{"compound": "F-adsorbed Al(111) (θ = 4.8 F/nm², initially adsorbate-free surface)", "system": "0.83 nm² slab cell", "method": "rev-vdW-DF2//r2SCAN+rVV10", "remark": "a rebuilt layer, which a real surface needn't reach; r2SCAN+rVV10 missed its lab check on level shifts", "work function [eV]": 4.72, "change in work function from the unmodified surface [eV]": 0.48}
{"compound": "W lattice-matched in-plane to an Ti(0001) substrate", "system": "1 ML coverage", "method": "r2SCAN+rVV10", "remark": "the slab's magnetism may be an artefact", "work function [eV]": 5.04, "shortest distance from the first layer to substrate Ti [Å]": 2.61, "magnitude of the top layer's Hirshfeld spin moment per atom [μB]": 0.00, "top layer's d-band centre relative to the Fermi level [eV]": 0.41}
{"compound": "Rh", "space_group": "Fm-3m, No. 225", "system": "free-standing (100) nanofilm (thickness 1.14 nm), thickness: 6 atomic layers, adsorbate: F (ordered, top side only), coverage: 6.9 atoms/nm²", "method": "PBEsol on rescaled r2SCAN geometries", "remark": "this method missed its lab check on elements' work functions", "work function (mean of the top and bottom faces) [eV]": 5.80}
{"compound": "bare Cu(110)", "system": "0.72 nm² cell", "method": "r2SCAN+rVV10", "work function [eV]": 4.54}
{"compound": "free-standing graphene with a four-atom hole (one C and its three neighbours) whose 6 rim atoms each carry one H", "system": "periodic boundary conditions, 74-atom sheet", "method": "r2SCAN+rVV10", "work function [eV]": 4.23}
{"compound": "ethylbenzene/Ru(10-15) adlayer system", "system": "1.35 nm² cell, PhEt: ethylbenzene", "method": "rev-vdW-DF2", "remark": "a forced packing, past saturation", "work function (4.4 per nm²) [eV]": 3.31, "mean Bader charge per adsorbate (4.4 per nm²) [e]": -0.33}
{"compound": "Au", "space_group": "Fm-3m", "system": "free-standing 1.24 nm thick (100) film, 6 atomic layers", "method": "r²SCAN", "remark": "this method missed its lab check on elements' work functions", "work function [eV]": 5.09}
{"compound": "Ru lattice-matched in-plane to an Mo(110) substrate", "system": "3 ML thick", "method": "r2SCAN+rVV10", "work function [eV]": 4.83, "shortest distance from the first layer to substrate Mo [Å]": 2.64, "Bader charge per atom of the first layer [e]": -0.26, "magnitude of the top layer's Hirshfeld spin moment per atom [μB]": 0.76, "top layer's d-band centre relative to the Fermi level [eV]": -1.46}
{"compound": "atomic titanium adsorbed as a layer on Si-terminated C54-TiSi2(111)", "system": "slab cell with a surface area of 1.36 nm²", "method": "rev-vdW-DF2", "remark": "lies above a mixture of thinner and denser layers in rev-vdW-DF2; the program warned about an electronic state; may be far too high, as forms that rebuild the surface were set aside", "work function (13.2 per nm²) [eV]": 3.88, "mean Bader charge per adsorbate (13.2 per nm²) [e]": 0.48}
{"compound": "pseudomorphic Fe on bare TaC(100)", "system": "2 monolayers", "method": "r2SCAN+rVV10", "work function [eV]": 3.80, "shortest distance from the first layer to substrate C [Å]": 1.92, "Bader charge per atom of the first layer [e]": 0.03, "magnitude of the top layer's Hirshfeld spin moment per atom [μB]": 3.21, "top layer's d-band centre relative to the Fermi level [eV]": -1.41}
{"compound": "Ir", "space_group": "Fm-3m", "system": "free-standing 0.41 nm thick (110) film, 3 atomic layers", "method": "r²SCAN", "remark": "this method missed its lab check on elements' work functions", "work function [eV]": 4.75}
{"compound": "F overlayer of adatoms on Si-terminated CoSi2(111)", "system": "slab cell with a surface area of 1.12 nm²", "method": "rev-vdW-DF2", "work function (0.9 per nm²) [eV]": 5.37, "mean Bader charge per adsorbate (0.9 per nm²) [e]": -0.86}
{"compound": "Mo", "space_group": "Im-3m", "system": "free-standing 2.9 nm thick (110) film, 13 atomic layers", "method": "r²SCAN", "remark": "this method missed its lab check on elements' work functions", "work function [eV]": 4.59}
{"compound": "MoP", "space_group": "P-6m2", "system": "free-standing 1.2 nm diameter [10-10] nanowire, 44 atoms per repeat, as Mo22P22", "method": "r²SCAN", "remark": "this method missed its lab check on elements' work functions; magnetic here, unlike the bulk, perhaps spuriously", "work function [eV]": 4.39}
{"compound": "Sn single atom + V_S(top) + V_S(bottom), same column, in free-standing 1H-TaS2 monolayer", "system": "as-landed position, N_sheet = 46 with PBC", "method": "rev-vdW-DF2", "work function (on the atom's side) [eV]": 5.69}
{"compound": "AlRu", "space_group": "Pm-3m, No. 221", "system": "free-standing (110) nanofilm (thickness 1.05 nm), thickness of 5 atomic planes", "method": "PBEsol on rescaled r2SCAN geometries", "remark": "this method missed its lab check on elements' work functions", "work function [eV]": 4.83}
{"compound": "CH adlayer/MoSi2(10-11) (hexagonal phase, Si-terminated)", "system": "slab cell with a surface area of 1.07 nm²", "method": "rev-vdW-DF2", "work function (0.9 per nm²) [eV]": 4.93, "mean Bader charge per adsorbate (0.9 per nm²) [e]": -1.75, "work function (3.7 per nm²) [eV]": 4.49, "mean Bader charge per adsorbate (3.7 per nm²) [e]": -1.71, "work function (5.6 per nm²) [eV]": 4.37, "mean Bader charge per adsorbate (5.6 per nm²) [e]": -1.71}
{"compound": "pseudomorphic Au on Nb(100)", "system": "3 monolayers", "method": "r2SCAN+rVV10", "work function [eV]": 5.17, "shortest distance from the first layer to substrate Nb [Å]": 2.80, "Bader charge per atom of the first layer [e]": -0.65, "magnitude of the top layer's Hirshfeld spin moment per atom [μB]": 0.00, "top layer's d-band centre relative to the Fermi level [eV]": -3.30}
{"compound": "H-adsorbed W(110) (θ = 10.6 H/nm², initially adsorbate-free surface)", "system": "0.85 nm² slab cell", "method": "rev-vdW-DF2//r2SCAN+rVV10", "remark": "r2SCAN+rVV10 missed its lab check on level shifts", "work function [eV]": 4.74, "change in work function from the unmodified surface [eV]": -0.26}
{"compound": "(CH3)3CN adsorbed on Si-terminated tetragonal WSi2(112)", "system": "slab cell with a surface area of 1.66 nm²", "method": "rev-vdW-DF2", "remark": "lies above a mixture of thinner and denser layers in rev-vdW-DF2", "work function (3.0 per nm²) [eV]": 3.27, "mean Bader charge per adsorbate (3.0 per nm²) [e]": -1.42}
{"compound": "Ag lattice-matched in-plane to an Nb(110) substrate", "system": "2 ML thick", "method": "r2SCAN+rVV10", "work function [eV]": 4.12, "shortest distance from the first layer to substrate Nb [Å]": 2.87, "Bader charge per atom of the first layer [e]": -0.26, "magnitude of the top layer's Hirshfeld spin moment per atom [μB]": 0.00, "top layer's d-band centre relative to the Fermi level [eV]": -4.40}
{"compound": "CO adlayer on the Al-terminated Al3Ta(110) surface", "system": "slab cell with a surface area of 1.4 nm²", "method": "rev-vdW-DF2", "work function (6.5 per nm²) [eV]": 5.24, "mean Bader charge per adsorbate (6.5 per nm²) [e]": -0.75, "work function (8.6 per nm²) [eV]": 5.46, "work function (10.8 per nm²) [eV]": 5.43, "mean Bader charge per adsorbate (10.8 per nm²) [e]": -0.74, "work function (12.9 per nm²) [eV]": 5.20}
{"compound": "(CH3)3CN adlayer on the Si-terminated Mo3Si(110) surface", "system": "slab cell with a surface area of 2.03 nm²", "method": "rev-vdW-DF2", "work function (3.4 per nm²) [eV]": 3.52, "mean Bader charge per adsorbate (3.4 per nm²) [e]": -1.20, "work function (3.9 per nm²) [eV]": 3.44, "mean Bader charge per adsorbate (3.9 per nm²) [e]": -1.18}
{"compound": "pseudomorphic Ni on Pt(110)", "system": "2 monolayers", "method": "r2SCAN+rVV10", "remark": "the slab's magnetism may be an artefact", "work function [eV]": 4.14, "shortest distance from the first layer to substrate Pt [Å]": 2.61, "Bader charge per atom of the first layer [e]": 0.23, "magnitude of the top layer's Hirshfeld spin moment per atom [μB]": 1.07, "top layer's d-band centre relative to the Fermi level [eV]": -1.71}